Crystal, Symmetry, Case, Functional, Remark, Result
amorphous In-Ga-Zn oxide (In:Ga:Zn = 4:1:1), -, "O atom (neighbours Ga at 1.83 Å (which has 4 O), In at 2.05 Å (5 O), In at 2.14 Å (5 O); 2.46 Å from the defect) at an O vacancy holding one H (charge +1; as H on metal; the missing O was bonded to 2 In and 1 Ga; nearest metals Ga at 1.7 Å, In at 2.4 Å, In at 2.6 Å, In at 3.3 Å and In at 3.6 Å)", HSE06 ΔSCF on r²SCAN geometries, "not checked against measurements; a learned potential made the glass; without the cell's charged background, about 0.2 eV higher per unit of positive charge", "E_B(O 1s) − ⟨E_B(O 1s, defect-free film)⟩ 0.61 eV"
Si3H8* → SiH3SiH2SiH2* + H* on the Ni-terminated (100) surface of δ-Ni2Si (b < a < c setting) with 2.9 CH2CHCH2/nm² preadsorbed, -, in-plane cell area 1.05 nm², r²SCAN+rVV10//rev-vdW-DF2, "not checked against measurements; the layer rearranges into a higher form than its reference, and a lower one may exist; an adsorbate has partly split; it may split as it lands", reaction energy with each species adsorbed separately -0.22 eV
interstitial W inside the layer in free-standing monolayer 2H-MoS2, -, -, dielectric-dependent range-separated hybrid r²SCAN, the same atoms are lower as another defect; such values missed their lab check, (+1/0) level relative to the valence band maximum 0.64 eV; (+1/0) level's depth below the conduction band minimum 2.11 eV; (+1/0) charge transition level relative to the vacuum level -6.01 eV
Co-decorated Σ9 [1-10] (221) symmetrical tilt GB in CsCl-type RuAl (Co on Ru sites), -, 1.25 at/nm² of solute, LDA + Landauer transport, the same calculation in r2SCAN missed its lab check on pure metals' clean boundaries; what a magnetic solute adds depends strongly on the functional; may not be converged, spin-up resistance-area product 1.95 fΩ m²; spin-down specific resistance 1.71 fΩ m²
ZnO, -, "Zn-site Pt, neutral defect with 2 unpaired electrons, Pt moved off its site, 1 × 10²⁰ defects per cm³", HSE06 (partly with r²SCAN force constants) + T-matrix and Boltzmann transport, the same calculation in r2SCAN missed its lab check; leaves out scattering by the defect's spin or reorientation, in-plane (⊥ c) lattice thermal conductivity at room temperature 22.7 W/m-K; lattice thermal conductivity along the c axis at room temperature 26.4 W/m-K
"HfSSe/HfS2 van der Waals bilayer sliding from AbC AbC to AbC BcA stacking, upper HfSSe layer with Se facing HfS2, S facing vacuum and Hf in between", -, "stacking sequence read from the bottom up, capital letters denote anions, lattice-matched by strain", HSE06-D3(BJ) on r²SCAN+rVV10 geometries, not checked against measurements, change in electrostatic potential difference across the slab (vacuum above minus vacuum below) 29.9 mV; switchable 2D polarization (half the absolute change in out-of-plane dipole moment per unit area) 0.132 pC/m
NbP, "I4_1md, tetragonal", "NbAs-type, uniaxial tension along [001], other stress components relaxed", RPBE, -, true tensile stress at 30% strain 32.6 GPa; true tensile stress at 32.5% strain 33.0 GPa; true tensile stress at 35% strain 32.9 GPa; true tensile stress at 37.5% strain 32.2 GPa
clean (-111)-oriented monoclinic HfO2 surface, -, "surface Hf atom (bonded to 5 O, and to O of the adsorbate; 1.1 Å below the adsorbate-free surface's top heavy atom) beside intact adsorbed CF3COOH, adsorbed at a surface density of 0.76 × 10¹⁴ per cm²", PBEsol ΔSCF on r²SCAN+rVV10 geometries, "its lab check passed, but had no case like this; at best metastable, as a reacted form is lower; a bond of the surface opens; less sure for a transition metal in a compound", Hf 4f7/2 binding energy shift relative to the substrate peak -0.03 eV
Na2Si2O5 glass, -, "reaction Na-O + NH3 → Na-NH2 + H-O of one molecule with one Na-O bond, single typical site, bond length 2.24 Å, first shell of target Na: 5 O, of leaving O: 1 Si and 3 Na, angles to the bond at O: 86°, 116°, 120°", rev-vdW-DF2 on r²SCAN+rVV10 geometries, "barely checked against measurements; a learned potential made the glass; other bonds change too; probably about 0.2 eV too low, to judge by coupled cluster on molecules; the search is unsure in glasses with a metal; the attacked bond doesn't fully break; a higher saddle may lie on the way", E_act with respect to the molecule's most favorable state next to the bond 1.56 eV
bixbyite In2O3, Ia-3, "interstitial Ni, charge +2, 2 unpaired electrons, no free-carrier scattering", HSE06 (partly with r²SCAN force constants) + T-matrix and Boltzmann transport, the same calculation in r2SCAN missed its lab check on dopants that give free carriers; the defect's scattering is probably a little low; leaves out scattering by the defect's spin or reorientation, 300 K lattice thermal conductivity at a defect density of 1E17 cm-3 12.8 W/m-K; lattice thermal conductivity at room temperature for a defect concentration of 1 × 10¹⁸ cm⁻³ 12.7 W/m-K; lattice thermal conductivity at room temperature for a defect concentration of 1 × 10¹⁹ cm⁻³ 12.5 W/m-K; κ_latt(300 K) at a defect concentration of 1×10²⁰ cm⁻³ 10.9 W/m-K; lattice thermal conductivity at room temperature for a defect concentration of 1 × 10²¹ cm⁻³ 6.91 W/m-K
β-Si3N4(0001) with 6.0 NH2/nm² and 6.0 NH/nm², -, "band of the rock of NH2 bonded to Si (the 2nd highest in wavenumber of 3 such; one mode per cell) at the reacting site after the step N-H* + Hf(NEtMe)4 → N-Hf(NEtMe)3* + HNEtMe, in-plane cell area of 1.5 nm²", DFT (PBEsol), not checked against measurements; the product may have lower forms, IR intensity per cell with the field normal to the surface 65 km/mol
amorphous SiO2 with 4.1 OH per nm², -, "band of the O-H stretch of OH bonded to Si (2 modes per cell) at the reacting site before the step O-H* + SiMe3(OMe) → O-SiMe2(OMe)* + CH4, 1.5 nm² cell", r²SCAN+rVV10, "one small patch, and a learned potential made the glass", average interatomic distance in the bonds that stretch 0.960 Å; Cartesian interatomic force constant along the bond 50.7 eV/Å²
sigma-5 (310)[001] symmetric tilt grain boundary in fcc Cu with Y impurity, -, area per solute atom of 0.81 nm², RPBE, only its sign in r2SCAN was checked against measurements, "Δ(2γ_int) per solute atom in the Rice-Wang model, solute in the as-cleaved position (negative = embrittling) 0.58 eV"
additional indium atom in the amorphous Y2O3 matrix, -, "+3 charge state, Fermi level at the middle of the gap, averaged over supercells using the most stable site in each", r²SCAN+rVV10 on r²SCAN geometries, not checked against measurements; a learned potential made the glass, solution energy with respect to elemental bulk In 0.11 eV; solution energy with a gas-phase In atom as reference -2.54 eV
amorphous phase of In-Ga-Zn-O with 2:1:2 cation stoichiometry, -, "O atom (bonded to 1 Ga and 3 Zn; 2.85 Å from the defect) at an O vacancy (charge +2; the missing O was bonded to 1 In, 1 Ga and 1 Zn; nearest metals Ga at 1.9 Å, Zn at 2.0 Å, In at 2.6 Å, Ga at 3.3 Å and Ga at 3.3 Å)", r2SCAN meta-GGA, such values missed their lab check; a learned potential made the glass; includes a lasting rearrangement of the glass, ¹⁷O QCC (C_Q) 3.14 MHz; asymmetry η_Q of the quadrupole coupling tensor 0.80
polar orthorhombic Pca21 phase of ZrO2 codoped with nitrogen on 3.12% and chlorine on 3.12% of the anion sites, -, "Zr32O60N2Cl2 simulation cell under stress-free conditions, homogeneous 180° switching with the roles of the ferroelectric and spacer layers reversed", r²SCAN+rVV10, -, average anion displacement relative to the cations 0.461 Å; mean effective charge of an anion over its switching displacement -1.92 e